First-principles data

- reaction Ni(CO)* → Ni* + CO* on Si-terminated NiSi<sub>2</sub>(111) precovered with 10.4 Si per nm², surface cell area 1.15 nm²: harmonic transition-state theory on optB88-vdW//rev-vdW-DF2 (remark: the same calculation in rev-vdW-DF2 missed its lab check on clean surfaces' barriers; the surface itself rearranges) log₁₀ of the forward rate constant k<sub>f</sub> (s⁻¹) at 200 °C -1.7, log₁₀ of the forward rate constant k<sub>f</sub> (s⁻¹) at 300 °C 0.7, log₁₀ of the forward rate constant k<sub>f</sub> (s⁻¹) at 400 °C 2.5, log₁₀(k_−1/s⁻¹), reverse step, per site with θ = 1 for each reacting adsorbate, T = 300 °C 10.7
- the reaction CF2CCHC(CF2)OH* → CF2CCHC(CF2)O* + H* on Al-terminated θ-CuAl2(001): rev-vdW-DF2 (remark: the surface itself rearranges) TS imaginary mode frequency with a frozen slab (absolute value) 1266 cm-1, ZPE(TS) − ZPE(reactant state) -0.21 eV